First-principles data

r2SCAN gives Co<sub>4</sub>Mn<sub>3</sub>As [I4/mmm] a magnetisation μ<sub>0M</sub> of 1.76 T and a DOS spin polarization at E<sub>F</sub> of 99 %.